Simulation summary

An O atom (of a hydroxyl; neighbours In at 2.12 Å (which has 5 O), In at 2.14 Å (5 O); H at 0.981 Å; 0.98 Å from the defect) at interstitial H (charge +1; as a hydroxyl; nearest metals In at 2.6 Å, In at 2.7 Å, In at 2.7 Å, Zn at 2.9 Å and Ga at 3.0 Å) in a-InGaZnO (In:Ga:Zn = 3:1:2) (1 eV broadening, energy scale calibrated to ZnO's measured peak) was studied in r2SCAN with a full core hole (remark: such values missed their lab check; a learned potential made the glass; the structure isn't a minimum in HSE06), where its O K-edge onset energy (σ = 0.25 Mb) equals 533.11 eV, its intensity-weighted mean energy of the O K-edge absorption (528–548 eV) equals 539.28 eV, its O K-edge XAS peak position (1st of 2 peaks) equals 534.4 eV and its photon energy of O K-edge absorption peak 2 of 2 equals 538.4 eV.
Within r2SCAN+rVV10, the reaction 1/2 F2(g) → F(surface) on F adsorbed on clean Ag(111), coverage 27.8 nm⁻² (0.86 nm² cell) (remark: this method missed its lab check; a rebuilt layer, which a real surface needn't reach) is found to have a mean energy of reaction for building up this coverage from zero of -2.53 eV and an average reaction energy from 20.9 per nm² to this coverage of -2.28 eV.
Within PBE0-D3(BJ)//ωB97X-D3(BJ) (ωB97X-V for some structures), the gas-phase oxygen transfer Co(CH2CHCH2)(CO)2 + N2O → CoO(CH2CHCH2)(CO)2 + N2 (remark: the same calculation in ωB97M-V missed its lab check on activation energies; spin-contaminated; a far lower saddle may exist) is found to have a singlet TS enthalpy relative to isolated reactants (T = 298 K) of 131.6 kJ mol⁻¹.
Al lattice sites left vacant at random in orthorhombic Al₃Ni [Pnma, #62] (6.2 per 100 lattice sites, or 8% of the Al sites) was studied in GGA-PBEsol (remark: the lattice partly rebuilt itself on relaxing; a cell changed shape, which a film might not allow; not fully relaxed), where its Fermi-level DOS per atom equals 0.31 states/(eV atom).
The V_Zr–O complex in hexagonal ZrB₂ [P6/mmm, #191] (O next to 2 B, including the vacancy's formation, O taken from O2 gas, removed Zr referred to the pure element) was studied in RPBE on rescaled r2SCAN geometries (remark: not checked against measurements), where its solution energy without ZPE correction equals 4.98 eV and its solution energy E_sol with r²SCAN ZPE equals 5.03 eV.
inward hopping of N at the Al termination of NiAl(100) (the most weakly bound atom of an adsorbed layer of 10.6 N atoms/nm² (7 per cell), with the others left on the surface, from its most stable site on the surface to that up to 2.15 Å deep) was studied in RPBE on rescaled rev-vdW-DF2 geometries (remark: not checked against measurements), where its energy barrier for the entire pathway, neglecting zero-point vibrational energy equals 5.80 eV.
A freestanding 3.08 nm thick membrane with (111) surface orientation, made of cubic Rh [Fm-3m, #225] (14 atomic layers, with 8 O atoms/nm² adsorbed in an ordered layer on the top face) was studied in PBEsol on rescaled r2SCAN geometries (remark: not checked against measurements), where its E_ads per O atom (vs. ½ O₂, negative = exothermic, ZPE excluded) equals -2.08 eV.
NiCp2 adsorbed on Ni/Si-terminated NiSi(111) precovered with 2.6 N(CH3)2 per nm² (1.54 nm² cell) was studied in rev-vdW-DF2, where its total net Bader charge summed over the adsorbate atoms equals -1.07 e, its adsorption-induced work function shift Δφ equals -0.01 eV and its harmonic ν_max of the adsorbate equals 3153 cm-1.